DFT results

| compound | space group | method | result | experiment |
|---|---|---|---|---|
| WZ indium phosphide | - | r²SCAN+rVV10 | density 4.75 g/cm³; energy relative to the most stable decomposition products -245 meV/atom; E_coh per atom 3.44 eV per atom | InP (F-43m): cohesive energy 3.48 eV per atom; InP (cubic, F-43m): density 4.79 g/cm³ |
| Zn3FeO4 | Pmn21 | r²SCAN+U | density 5.45 g/cm³; energy relative to the most stable decomposition products 29 meV/atom | - |